DFT (LDA) gives substitutional tellurium on the iridium site (Te_Ir) in arsenopyrite-type IrN2 (1 out of 16) (remark: doubtful) a net spin moment of the cell of 0.082 μB and a largest spin moment on one atom of 0.020 μB.

SevenNet-l3i5 (machine-learned potential) predicts that Pd4Ag2Hg in Immm, orthorhombic has a volume of 17 Å³ per atom.

BEEF-vdW predicts that a neutral carbon vacancy (V_C) (next to 2 Nb, 1 Ti and 3 W) in TiNb2WC2 in Pm, monoclinic (24-atom simulation cell) has a density of states within about 0.4 eV of the Fermi level of 0.670 states/eV per atom.

DFT-r2SCAN predicts that substitutional gold on the hafnium site (Au_Hf) in Hf2Ge in I4/mcm, tetragonal (1 out of 16) has a substitution energy of 2.1 eV.

DFT-HSE06 predicts that the (100) surface of Co2NiAl5 in I4mm (5.9 Å film) has a calculated band gap of 0.0 eV.

DFT-HSE06 predicts that the (100) CaPdPtGe2 surface in I-4m2, tetragonal (4.3 Å thick film) has a density of states within about 0.2 eV of the Fermi level of 0.491 states/eV per atom.

DFT-HSE06 predicts that Ge substituting for Si in SrCu3Si2 in P63/mmc (1 in 12) has a density of states within about 0.4 eV of the Fermi level of 0.337 states/eV per atom.

DFT-HSE06 predicts that a neutral Ge vacancy (site 2 of 2) in Ge3Si13 in C2 (48-atom cell) has a calculated gap between filled and empty levels of 0.166 eV.

DFT (LDA) gives the (100) surface of YMnFeSi2 in I-4m2 (7.7 Å film) (remark: doubtful: it includes the strain energy of another functional's geometry) a surface energy of 2.6 J/m².

MS0 gives Ta3VPt4 in Fmm2, orthorhombic a density of states within about 0.4 eV of the Fermi level of 0.576 states/eV per atom, a spin polarisation near the Fermi level of -21.92 % and a largest spin moment on one atom of 1.371 μB.

DFT-PBEsol gives substitutional manganese on the iron site (Mn_Fe) (next to 4 Fe and 4 Si) in gupeiite (Fe3Si) (with 4.17% manganese) (remark: doubtful) a lattice constant a of 5.523 Å, a mean distance from the doped site to its 8 nearest neighbours of 2.417 Å and a change in volume per atom of -0.320 %.

DFT-HSE06 predicts that the (110) MgYHgTl surface in F-43m, cubic (10.2 Å thick film) has a calculated band gap of 0.0 eV.

HSEsol gives the (110) Sc5Co4Ga surface in P4/mmm, tetragonal (8.8 Å thick film) a density of states within about 0.2 eV of the Fermi level of 0.311 states/eV per atom and a largest spin moment on one atom of 1.704 μB.

M06-SX predicts that Hg5Se2Te3 in Imm2, orthorhombic has a calculated band gap of 0.0 eV.

DFT-HSE06 predicts that the (10-10) FeCo5 surface in P-3m1, trigonal (13.6 Å thick film) has a calculated band gap of 0.0 eV.

DFT-r2SCAN gives the (001) SrNiSi surface in P213, cubic (9.4 Å thick film) a work function of 3.1 eV.

DFT-PBEsol predicts that Ni2Si3 in P63/mmc, hexagonal has a density of states within about 0.4 eV of the Fermi level of 0.277 states/eV per atom.

DFT-HSE06 gives the (110) ThNiSi surface in I41md, tetragonal (5.7 Å thick film) a calculated band gap of 0.0 eV.

DFT-r2SCAN predicts that Ag substituting for Ni in CoNi2CuAl4 in R-3m (1 in 8) has a substitution energy of 2.0 eV.

DFT-r2SCAN gives Nb substituting for W in a sheet of Ag2WSe4 (1 in 4) a lattice constant a of 6.037 Å, a height between the outermost atoms of 2.990 Å, a mean distance from the doped site to its 4 nearest neighbours of 2.437 Å and a change in area per atom of 0.272 %.

DFT-r2SCAN gives the (100) AgBiSTe surface in P4/nmm, tetragonal (9.4 Å thick film) an ionization potential of 5.4 eV.

DFT-r2SCAN gives Au substituting for Ag (site 1 of 3) in Ag6Cu in I4/mmm (1 in 30) a substitution energy of -0.2 eV.

SevenNet-l3i5 (machine-learned potential) predicts that FePt4 in I4/m, tetragonal has a bulk modulus of 234 GPa.

DFT-HSE06 predicts that substitutional chlorine on the sulfur site (Cl_S) in GaPSSe3 in P1, triclinic (1 out of 6) has a substitution energy of 0.2 eV.